Computed values

crystal & symmetry & theory & result \\
\hline
(110)-oriented LaCu3O4 surface & Pm-3n & r²SCAN & adsorption energy of H by r2SCAN -1.107 eV \\
(201)-oriented Nb2FeB2 surface & P4/mbm & r²SCAN & adsorption energy of H by r2SCAN -0.93 eV; adsorption energy of OH by r2SCAN -1.698 eV; adsorption energy of H less that of OH by r2SCAN 0.77 eV \\